Task: estimate the DFT (PBEsol) result for ordered Nb3Al0.5Ga0.5 (space group Pm-3) (SL with (m, n) = (1, 1)).
Answer: formation energy from the elements -0.20 eV per atom

Task: estimate the DFT-LDA result for Mo2TeSSe2 (space group R3m) (1 + 1 superlattice).
Answer: directionally averaged hole effective mass (harmonic mean) 0.969 m_e, G_VRH 37.09 GPa, isotropic Young's modulus in the Voigt–Reuss–Hill (VRH) scheme 90.51 GPa, second-order elastic constant C11 191.8 GPa, second-order elastic constant C12 47.46 GPa and second-order elastic constant C13 17.81 GPa

Task: estimate the MACE-MPA-0 (machine-learned potential) result for ZrC (space group P63mc).
Answer: formation energy from the elements -0.36 eV per atom
When ZrC (Fm-3m) is measured, the formation enthalpy is -48.5 kcal/mol (298 K).

Q: What does r²SCAN+rVV10 give for a sheet of TaS2 (bilayer, parallel stacking, S over Ta)?
A: The electronic density of states near the Fermi level (within about 0.2 eV) is 0.503 states/eV per atom.

Q: What does DFT (PBE) give for ordered In0.25Ga0.25Al0.5P (space group P-4m2) (SL with (m, n) = (1, 1))?
A: The calculated density is 3.399 g/cc, the ⟨dNN⟩ is 2.411 Å, the a-axis lattice constant is 3.968 Å, the c lattice constant is 11.24 Å, the average distance d_avg from Ga to the 4 nearest atoms is 2.406 Å and the average distance d_avg from In to the 4 nearest atoms is 2.543 Å.

Q: What does DFT (PBEsol) give for CsRbO2 (space group Pmmn) (1 + 1 superlattice)?
A: The electron effective mass m* is 0.61 m_e.

Task: estimate the revPBE+D3 result for hexagonal Na3P (space group P63/mmc) (remark: doubtful: it includes the strain energy of another functional's geometry).
Answer: formation energy from the elements -0.38 eV per atom
In the lab, Na3P (P63/mmc) shows a formation enthalpy of -32 kcal/mol, or -0.347 eV/atom (Na3As type).

Q: What does MACE-MPA-0+D3(BJ) (machine-learned potential) give for a sheet of PtO2 (untwisted bilayer, O over a subsurface O site of the other layer)?
A: The adhesion energy between the two layers is 0.630 J/m².

Q: What does DFT (PBE) give for CoIr (space group R-3m) (SL with (m, n) = (2, 2))?
A: The net magnetic moment μ is 0.86 μB/atom.

Task: estimate the PBE+D3(BJ) result for Sn2S2TeSe (space group P3m1) (2 + 2 superlattice).
Answer: electronic density of states near the Fermi level (within about 0.4 eV) 0.258 states/eV per atom

Task: estimate the LDA+U result for LaGdGe2Sn2 (space group I-4m2) (SL with (m, n) = (1, 1)).
Answer: net magnetic moment μ 1.20 μB/atom

Q: What does PET-OMat-S (machine-learned potential) give for NbCrAlC (space group P63mc)?
A: The formation energy from the elements is -0.31 eV per atom.

Q: What does rSCAN give for a sheet of CrPI (two layers, parallel, P over a hollow)?
A: The net magnetic moment μ is 0.67 μB/atom.

Task: estimate the SevenNet-0 (machine-learned potential) result for Cu2InSb (space group Pmn21).
Answer: G_VRH 7.58 GPa, isotropic Young's modulus in the Voigt–Reuss–Hill (VRH) scheme 21.99 GPa and maximum phonon frequency at Γ (simulation cell) 171.5 1/cm

Q: What does r2SCAN meta-GGA give for ordered RbLiSe0.5S0.5 (space group Pmm2) (SL with (m, n) = (3, 3))?
A: The calculated density is 3.272 g/cc, the ⟨dNN⟩ is 2.821 Å, the a-axis lattice constant is 4.505 Å, the lattice parameter b is 13.52 Å, the c lattice constant is 7.394 Å and the average distance d_avg from Se to the 4 nearest atoms is 2.656 Å.

Task: estimate the DFT (PBEsol) result for Y2MnNiCo2 (space group Pmma) (SL with (m, n) = (1, 1)).
Answer: average distance d_avg from Ni to the 6 nearest atoms 2.523 Å

Task: estimate the DFT (PBEsol) result for MnSb (space group P63/mmc).
Answer: net magnetic moment μ 1.42 μB/atom
Measurements on it find a saturation moment per atom of 1.76 μB (extrapolated to 0 K).

Q: What does PET-OMat-S (machine-learned potential) give for antifluorite Rb2Se?
A: The formation energy from the elements is -1.06 eV per atom.

Q: What does PBE0@PBE give for ordered Sn0.5Ge0.5Se0.5S0.5 (space group Cm) (SL with (m, n) = (2, 2)) (remark: doubtful: the step to a band edge, which was taken from another method's bands, may not hold here)?
A: The calculated band gap is 0.98 eV.

Task: estimate the DFT (PBEsol) result for AgAu (space group P4/nmm) (SL with (m, n) = (4, 4)).
Answer: calculated band gap 0.00 eV

Task: estimate the PBE+D3(BJ) result for a sheet of BiSbSeTe2 (double layer, interlayer rotation 180°, Te at the Se top site) (remark: doubtful).
Answer: E_vac − E_CBM 4.36 eV

Q: What does optB88-vdW give for a sheet of PbBr2 (bilayer, parallel stacking, Br over Br)?
A: The calculated band gap is 2.74 eV.

Task: estimate the DFT (PBE) result for FeCo2CSn (space group P4/mmm).
Answer: a-axis lattice constant 3.839 Å, c lattice constant 3.877 Å, calculated density 8.848 g/cc, ⟨dNN⟩ 2.082 Å and average distance d_avg from C to the 6 nearest atoms 1.926 Å

Q: What does PBE+D3(BJ) give for HfZrSSeTe2 (space group P3m1) (2 + 2 superlattice)?
A: The electronic density of states near the Fermi level (within about 0.4 eV) is 0.244 states/eV per atom.

Task: estimate the revPBE result for Si3CSn2 (space group Cm).
Answer: formation energy from the elements 0.35 eV per atom

Task: estimate the PBE+D3(BJ) result for a sheet of MnBi2Te4.
Answer: formation energy from the elements -0.13 eV per atom

Task: estimate the PBE+D3(BJ) result for a sheet of CdCl2.
Answer: E_vac − E_VBM 7.96 eV

Task: estimate the GLLB-SC result for ordered In0.5Ga0.25Al0.25As (space group Pmm2).
Answer: directionally averaged hole effective mass (harmonic mean) 0.131 m_e

Task: estimate the revPBE+D3(BJ)-ATM result for a sheet of Y2Te2Se (bilayer, parallel stacking, Te over Te).
Answer: adhesion energy between the two layers 0.352 J/m²

Q: What does DFT (PBEsol) give for VNbCN (space group Pm)?
A: The electronic density of states near the Fermi level (within about 0.4 eV) is 0.607 states/eV per atom.

Task: estimate the rigid-ion Morse (force field) result for SnSiO4 (space group P-421m).
Answer: volume 10.1 Å³ per atom

Task: estimate the PET-OMAD-S+D3(BJ) (machine-learned potential) result for a sheet of GaS.
Answer: formation energy from the elements -0.66 eV per atom